Simulation summary

K1 S2 Yb1, (11-20)-oriented slab, thickness ~8 Å, Cs replacing the outermost K atoms by HSEsol (remark: 4f levels left out) -> electron affinity 1.53 eV
monoclinic Ag2 Co2 Cu1 (space group C2/m, No. 12) by PET-OMat-S (machine-learned potential) -> volume 14.0 Å³ per atom